DFT results

According to r²SCAN, the neutral Ni vacancy (V_{Ni}) (site 3 of 3) in orthorhombic CoNi3Cu2Al6 (space group Amm2, orthorhombic) (24-atom cell, from the pure elements) has an E_form of 1.22 eV.
According to HSE, the neutral Se vacancy (V_{Se}) (next to 1 Hg and 3 Zn) in monoclinic HgZn4Se2Te3 (space group Cm, monoclinic) (30-atom cell, from the pure elements) (remark: doubtful: it includes the strain energy of another functional's geometry) has an E_form of 1.86 eV.